Formula  Symmetry  Functional  Remark  Magnetic moment [μB/atom]
CaTi2O4-type MgCr2O4  -  r2SCAN+U  -  0.00
FeCoPt2  P4/mmm  DFT (r2SCAN)  -  1.50
Nb3Mn  Pm-3n  DFT-PBE  -  0.00
KBaMnFeS4  C2  DFT (r2SCAN)  -  0.00
K3NdIr2O9  P-3m1  DFT (r2SCAN)  4f moments left out  0.00
NbPb7Se2  P3m1  DFT (r2SCAN)  -  0.00
Cs2PoTeO6  Fm-3m  r2SCAN+rVV10  -  0.00
BeSiP2  I-42d  r2SCAN+rVV10  -  0.00